First-principles data

r2SCAN-D4//ωB97X-D3(BJ) predicts that the gas-phase abstraction Si(CH3)3(N(CH3)2) + CF3 → Si(CH3)3(N(CH2)(CH3)) + CHF3 (remark: the same calculation in ωB97M-V missed its lab check on activation energies) has an enthalpy of activation at 298 K (doublet pathway, from separated reactants) of -11.5 kJ/mol.
CCSD(T)//ωB97X-D3(BJ) predicts that the protonolysis reaction TiF4(g) + CH3SH(g) → Ti(CH3S)F3(g) + HF(g) (remark: the same calculation in ωB97M-V missed its lab check on activation energies; its basis overbinds saddles with such heavy atoms, so the barrier is probably too low) has an enthalpy barrier at 298 K with respect to the free reactants on the singlet potential energy surface of 72.1 kJ/mol.
PBE0-D3(BJ)//ωB97X-D3(BJ) gives the protonolysis reaction SnCl2(g) + PH3(g) → Sn(PH2)Cl(g) + HCl(g) (remark: the same calculation in ωB97M-V missed its lab check on activation energies; the saddle lies below the separated products) an enthalpy barrier at 298 K with respect to the free reactants on the singlet potential energy surface of 59.6 kJ/mol.
PW6B95-D3(BJ)//ωB97X-D3(BJ) gives the gas-phase silylation MoO2(acac)2 + SiH2Cl2 → MoO2(SiHCl2)(acac) + Hacac (Hacac: acetylacetone (enol), acac: acetylacetonate) (remark: not checked against measurements) an enthalpy barrier at 298 K with respect to the free reactants on the singlet potential energy surface of 177.2 kJ/mol.
PBE0-D3(BJ)//ωB97X-D3(BJ) predicts that the gas-phase ligand exchange Cu(dmap)2 + BCl3 → Cu(dmap)Cl + BCl2OCH(CH2N(CH3)2)(CH3) (dmap: 1-dimethylamino-2-propoxide) (remark: not checked against measurements; the saddle lies below the separated products) has an enthalpy of activation at 298 K (doublet pathway, from separated reactants) of -144.7 kJ/mol.
r2SCAN-D4//ωB97X-D3(BJ) gives the gas-phase protolysis Rh(CH2CHCH2)(CO)2 + CH3SH → Rh(CH3S)(CO)2 + CH3CHCH2 (remark: the same calculation in ωB97M-V missed its lab check on activation energies; the saddle lies below the separated products) an enthalpy barrier at 298 K with respect to the free reactants on the singlet potential energy surface of 8.6 kJ/mol.
r2SCAN-D4//ωB97X-D3(BJ) predicts that the gas-phase silylation NbH3Cp2 + Si2H6 → NbH2(SiH3)Cp2 + SiH4 (remark: not checked against measurements) has an enthalpy barrier at 298 K with respect to the free reactants on the singlet potential energy surface of 179.2 kJ/mol.
r2SCAN-D4//ωB97X-D3(BJ) (ωB97X-V for some structures) gives the homogeneous gas reaction in which WH(O)Cl3 and SiH4 swap ligands to yield WH2(O)Cl2 and SiH3Cl (remark: not checked against measurements; part of the path wasn't followed, so the barrier may be higher) an enthalpy barrier at 298 K with respect to the free reactants on the singlet potential energy surface of 71.0 kJ/mol.
PW6B95-D3(BJ)//ωB97X-D3(BJ) gives the gas-phase abstraction Ru(chd)(CO)3 + Br → Ru(cyclo[CH2CHCHCHCHCH])(CO)3 + HBr (chd: 1,3-cyclohexadiene) (remark: the same calculation in ωB97M-V missed its lab check on activation energies; the saddle lies below the separated products) an enthalpy of activation at 298 K (doublet pathway, from separated reactants) of -23.4 kJ/mol.
r2SCAN-D4//ωB97X-D3(BJ) gives the gas-phase insertion pathway from SiH2I2 + SiHCl to SiH2ISiHClI (remark: the same calculation in ωB97M-V missed its lab check on activation energies) an enthalpy barrier at 298 K with respect to the free reactants on the singlet potential energy surface of -41.2 kJ/mol.
r2SCAN-D4//ωB97X-D3(BJ) predicts that the gas-phase insertion pathway from SiCl(CH3)3 + SiHCl to CH3SiHClSiCl(CH3)CH3 (remark: the same calculation in ωB97M-V missed its lab check on activation energies) has an enthalpy barrier at 298 K with respect to the free reactants on the singlet potential energy surface of 37.7 kJ/mol.
PW6B95-D3(BJ)//ωB97X-D3(BJ) predicts that the protonolysis reaction MoOCl4(g) + CH3SH(g) → MoO(CH3S)Cl3(g) + HCl(g) (remark: the same calculation in ωB97M-V missed its lab check on activation energies) has an enthalpy barrier at 298 K with respect to the free reactants on the singlet potential energy surface of 6.4 kJ/mol.
PW6B95-D3(BJ)//ωB97X-D3(BJ) predicts that the gas-phase protolysis Mo((CH3)3CN)2Cl2 + HCOOH → Mo((CH3)3CN)2(HCOO)Cl + HCl (remark: the same calculation in ωB97M-V missed its lab check on activation energies; the saddle lies below the separated products; a lower saddle may exist) has an enthalpy barrier at 298 K with respect to the free reactants on the singlet potential energy surface of 23.1 kJ/mol.
CCSD(T)//ωB97X-D3(BJ) predicts that the gas-phase protolysis RuCl4 + CH3CH(CH3)OH → Ru(CH3CH(CH3)O)Cl3 + HCl (remark: the same calculation in ωB97M-V missed its lab check on activation energies; the saddle lies below the separated products; a ground state's spin is unsure; its basis overbinds saddles with such heavy atoms, so the barrier is probably too low) has an enthalpy barrier at 298 K with respect to the free reactants on the singlet potential energy surface of -6.0 kJ/mol.
ωB97M-V//ωB97X-D3(BJ) predicts that the gas-phase ligand exchange SiH3N(CH3)2 + SiF4 → SiH2FN(CH3)2 + SiHF3 (remark: not checked against measurements) has an enthalpy barrier at 298 K with respect to the free reactants on the singlet potential energy surface of 127.5 kJ/mol.
PBE0-D3(BJ)//ωB97X-D3(BJ) gives the gas-phase abstraction Ni(dmap)_2 + CH3 → Ni(CH3N(CH2)CH2CH(CH3)O)(dmap) + CH4, dmap = 1-dimethylamino-2-propoxide (dmap: 1-dimethylamino-2-propoxide) (remark: the same calculation in ωB97M-V missed its lab check on activation energies; spin-contaminated) an enthalpy of activation at 298 K (doublet pathway, from separated reactants) of 31.2 kJ/mol.